Simulation summary

zinc oxide, N_O–Na_Zn center, charge +2, spin 1, about C1 symmetry, nucleus: Na with 3 O at 2.13 to 2.21 Å and 1 N at 2.77 Å, part of the defect, 2.77 Å from the atom with the most spin; r2SCAN on HSE06 geometries; ²³Na nuclear quadrupole coupling constant: -6.26 MHz; spin density integrated over the atom's Voronoi cell: 0.007 electrons
alpha-quartz silica, Zr_Si–Na_i center, charge 0, spin 1/2, about C1 symmetry, nucleus: Na with 6 O at 2.14 to 2.47 Å, part of the defect, 3.16 Å from the atom with the most spin; PBEsol on HSE06 geometries (remark: this charge is never the stable one; the sign means little, as η is near 1); ²³Na nuclear quadrupole coupling constant: 5.05 MHz